DFT results

Compound & Symmetry & System & Method & Remark & Result & experiment \\
\hline
rhombohedral Ba$_2$LaTaO$_6$ & R$\bar{3}$ & substitutional palladium on the tantalum site (Pd$_\text{Ta}$), on 1 of 4 sublattice sites & hybrid DFT (HSE06) & doubtful: it includes the strain energy of another functional's geometry & ΔE$_{sub}$ 11.47 eV & - \\
PtNiCu2 & I4/mmm & neutral Cu vacancy, 32-atom cell, from the pure elements & hybrid DFT (HSE06) & doubtful: it includes the strain energy of another functional's geometry & formation energy -2.47 eV & - \\
monoclinic ordered Sc$_{0.75}$Ga$_{0.25}$N & C2/m & substitutional germanium on the gallium site (Ge$_\text{Ga}$), on 1 of 4 sublattice sites & r2SCAN+SOC & - & theoretical maximum bandgap in the neighbourhood of the Fermi energy 0.986 eV; theoretical E$_{gap}$ (HOMO-LUMO) 0.000 eV & - \\
ZnTe & P6422 & - & B1WC & - & theoretical maximum bandgap in the neighbourhood of the Fermi energy 1.180 eV; theoretical E$_{gap}$ (HOMO-LUMO) 1.180 eV & ZnTe (F-43m): band gap 2.26 eV (298 K) \\
rhombohedral Na$_4$AgI$_5$ & R$\bar{3}$m & (11$\bar{2}$0) slab, thickness t = 8.9 Å & hybrid DFT (HSE06) & - & ionisation energy 6.09 eV & - \\
Ca2RhIn3 & P63/mmc & neutral Rh vacancy, 36-atom cell, from the pure elements & PET-OMat-S (machine-learned potential) & - & formation energy 1.58 eV & - \\
baddeleyite-type TiO$_2$ & P2$_1$/c & (010) slab, thickness t = 7.3 Å & hybrid DFT (HSE06) & - & theoretical band gap 3.40 eV & bulk TiO2 (phase not stated): band gap 3.2 eV (bulk) \\
SrZnOTe & P63mc & neutral Zn-on-Sr antisite, 32-atom cell, from the pure elements & DFT (r2SCAN) & - & formation energy 4.44 eV & - \\
GaAl3N2As2 & Pm & neutral N vacancy (next to 4 Al), 32-atom cell & OFR2 & - & density of electronic states g(E) within roughly 0.4 eV on either side of the Fermi level 0.110 states/eV per atom & - \\
rhombohedral GeI$_2$ & R$\bar{3}$m & nanosheet, N = 2 layers & rVV10 & - & ionisation energy 6.03 eV & - \\
MgY3N & R-3c & (10-10) surface, 7.9 Å film & SevenNet-l3i5 (machine-learned potential) & doubtful & γ$_{surf}$ 0.77 J/m² & - \\
monoclinic Ca$_3$Ga$_4$Si$_2$ & C2/m & (110) slab, thickness t = 7.8 Å & rMS-RPBEl & - & theoretical band gap 0.00 eV & - \\
trigonal Au$_4$AgCu$_2$Sn$_5$ & P3m1 & neutral gold vacancy (V$_\text{Au}$) (site 4 of 4), relative to the pure elements, supercell of 36 atoms & DFT (r2SCAN) & - & formation energy 0.76 eV & - \\
tetragonal Sc$_4$IrPd$_3$ & P4/mmm & substitutional lithium on the palladium site (Li$_\text{Pd}$) (14-fold site), on 1 of 12 sublattice sites & r2SCAN+rVV10+SOC & doubtful: it includes the strain energy of another functional's geometry & ΔE$_{sub}$ 1.87 eV & - \\
trigonal IrGe$_4$ & P3$_1$21 & substitutional magnesium on the iridium site (Mg$_\text{Ir}$), on 1 of 6 sublattice sites & PET-OMat-S (machine-learned potential) & - & ΔE$_{sub}$ 2.35 eV & - \\
Pb7S2Se2Te3 & P-1 & neutral Se-on-Te antisite (site 2 of 2), 28-atom cell & GW (G₀W₀@PBEsol) & - & theoretical maximum bandgap in the neighbourhood of the Fermi energy 0.740 eV; theoretical E$_{gap}$ (HOMO-LUMO) 0.740 eV & - \\